Task: estimate the r2SCAN result for Ca2PdCu3P4 (P-4m2).
Answer: EFG V_zz (Ca) 0.32 ×10²¹ V/m², asymmetry parameter η of the Ca EFG tensor 0.84, absolute value of the nuclear quadrupole coupling constant of calcium 0.314 MHz and highest zero-field quadrupole resonance frequency of the Ca nuclei 0.062 MHz